DFT results

According to r2SCAN-L, monoclinic ordered CuHg2AlTe1.5Se2.5 (Pm, monoclinic) (remark: doubtful: it includes the strain energy of another functional's geometry) has an energy of mixing from CuHg2AlTe4 and CuHg2AlSe4 in the Pmn21 structure of 19.62 meV/atom.